{"formula": "Mg7CoGe6O21", "sg": "R-3", "case": "middle pair", "xc": "GGA-PBEsol", "remark": "doubtful", "E_int of the pair (< 0 for attraction) [eV]": -0.079}
{"formula": "Se18S8I", "sg": "No. 1", "case": "dopants close together", "xc": "LDA", "remark": "doubtful: it includes the strain energy of another functional's geometry", "E_int of the pair (< 0 for attraction) [eV]": -0.800}
{"formula": "Rh8Al7Sb", "sg": "No. 139", "case": "dopants close together", "xc": "HSE06", "remark": "doubtful: it includes the strain energy of another functional's geometry", "E_int of the pair (< 0 for attraction) [eV]": -0.510}
{"formula": "In7NiSe8", "sg": "P3m1", "case": "close pair", "xc": "HSE06", "remark": "doubtful: it includes the strain energy of another functional's geometry", "E_int of the pair (< 0 for attraction) [eV]": -2.102}
{"formula": "Hf6Zn5CoN2", "sg": "No. 8", "case": "dopants close together", "xc": "PET-OMAD-S (machine-learned potential)", "E_int of the pair (< 0 for attraction) [eV]": 0.226}
{"formula": "CuPd7Ag10", "sg": "P-1", "case": "close pair", "xc": "optB88-vdW", "remark": "doubtful: it includes the strain energy of another functional's geometry", "E_int of the pair (< 0 for attraction) [eV]": 0.074}
{"formula": "Zn2Au10Ga9Sb9", "sg": "No. 8", "case": "intermediate pair configuration", "xc": "HSE06", "remark": "doubtful: it includes the strain energy of another functional's geometry", "E_int of the pair (< 0 for attraction) [eV]": 0.052}
{"formula": "Ga14Se7Bi2Te12", "sg": "No. 1", "case": "two widely spaced dopants", "xc": "WC", "remark": "doubtful: it includes the strain energy of another functional's geometry", "E_int of the pair (< 0 for attraction) [eV]": -0.004}
{"formula": "Zn4AuP7", "sg": "P1", "case": "middle pair", "xc": "BEEF-vdW", "remark": "doubtful: it includes the strain energy of another functional's geometry", "E_int of the pair (< 0 for attraction) [eV]": -0.316}
{"formula": "Hg6Zn3TeS5Se3", "sg": "No. 8", "case": "two widely spaced dopants", "xc": "HSE06", "remark": "doubtful: the reference from which the result counts may be unsound", "E_int of the pair (< 0 for attraction) [eV]": -0.161}
{"formula": "Cu2As2ClF9", "sg": "No. 1", "case": "dopants close together", "xc": "TM", "remark": "not the ground state; doubtful: it includes the strain energy of another functional's geometry", "E_int of the pair (< 0 for attraction) [eV]": -0.362}
{"formula": "Hf8Zr2C7N", "sg": "No. 9", "case": "two widely spaced dopants", "xc": "GGA-PBEsol", "remark": "doubtful", "E_int of the pair (< 0 for attraction) [eV]": -0.003}
{"formula": "Zn15CdS10Te6", "sg": "No. 156", "case": "intermediate pair configuration", "xc": "GGA-PBEsol", "E_int of the pair (< 0 for attraction) [eV]": -0.037}
{"formula": "Ga11GeSe6S6", "sg": "No. 143", "case": "two widely spaced dopants", "xc": "r2SCAN+D3(BJ)", "remark": "doubtful: the reference from which the result counts may be unsound", "E_int of the pair (< 0 for attraction) [eV]": -0.668}
{"formula": "BeSe8", "sg": "No. 1", "case": "intermediate pair configuration", "xc": "PET-OMat-S+D3(BJ) (machine-learned potential)", "E_int of the pair (< 0 for attraction) [eV]": -0.822}
{"formula": "Mg2Cd2Zn4AsTe7", "sg": "Cm", "case": "far pair", "xc": "r2SCAN+D3(BJ)", "remark": "doubtful: it includes the strain energy of another functional's geometry", "E_int of the pair (< 0 for attraction) [eV]": -0.037}
{"formula": "Ca4Ta4SO13", "sg": "No. 1", "case": "dopants close together", "xc": "GGA-PBEsol", "E_int of the pair (< 0 for attraction) [eV]": -0.504}
{"formula": "Na3Ag3Mn3Te5S", "sg": "No. 8", "case": "dopants close together", "xc": "r2SCANh", "remark": "not the ground state; doubtful: it includes the strain energy of another functional's geometry", "E_int of the pair (< 0 for attraction) [eV]": -0.275}
{"formula": "Ga8PGeAs5Sb", "sg": "P1", "case": "far pair", "xc": "SG4", "remark": "doubtful: it includes the strain energy of another functional's geometry", "E_int of the pair (< 0 for attraction) [eV]": -0.168}
{"formula": "La6Ag6BiSb5", "sg": "No. 150", "case": "intermediate pair configuration", "xc": "r²SCAN", "E_int of the pair (< 0 for attraction) [eV]": -0.001}
{"formula": "Pb6SbSnS8", "sg": "No. 1", "case": "two widely spaced dopants", "xc": "r²SCAN", "remark": "doubtful: it includes the strain energy of another functional's geometry", "E_int of the pair (< 0 for attraction) [eV]": -0.030}
{"formula": "Zn8AgSe9", "sg": "No. 1", "case": "dopants close together", "xc": "GGA-PBEsol", "E_int of the pair (< 0 for attraction) [eV]": -0.194}
{"formula": "Pd2Au16In9", "sg": "No. 8", "case": "intermediate pair configuration", "xc": "BEEF-vdW", "remark": "doubtful: it includes the strain energy of another functional's geometry", "E_int of the pair (< 0 for attraction) [eV]": -0.077}
{"formula": "Ta4PdIr11", "sg": "No. 123", "case": "intermediate pair configuration", "xc": "HSE12s", "remark": "doubtful: it includes the strain energy of another functional's geometry", "E_int of the pair (< 0 for attraction) [eV]": 0.096}